First-principles data

monoclinic ordered CuGaSe0.5S0.5Te (C2, monoclinic) by DFT-r2SCAN -> lattice constant a 12.72 Å, lattice constant b 5.780 Å, lattice constant c 5.740 Å, density 5.562 g/cm³, mean distance to the nearest neighbour 2.397 Å, β of the conventional cell 116.5 °